First-principles data

KCaCl3 (potassium calcium chloride) (R3c)
functional: GW (G0W0@r2SCAN)
calculated bandgap: 8.64 eV

K2Be2MnS4 (C2/c)
functional: DFT-r2SCAN
cell volume per atom: 20.3 Å3/atom

YInF6 (R-3)
functional: DFT-r2SCAN
incompressibility: 6 GPa

Au2PS2 (C2/m)
functional: r2SCAN+rVV10
E_form: -0.10 eV atom⁻¹

KTaCl6 (potassium hexachlorotantalate(V)) (F-43m)
functional: DFT-r2SCAN
net magnetic moment μ: 0.00 μB/atom

NaFe2Ge2 (I4/mmm)
functional: DFT-PBE
E_form: -0.02 eV atom⁻¹

Mn2(CN2)S (P-6m2)
functional: DFT-r2SCAN
cell volume per atom: 13.4 Å3/atom

Cs3Cu3P2 (R-3m)
functional: DFT-HSE06
calculated bandgap: 1.91 eV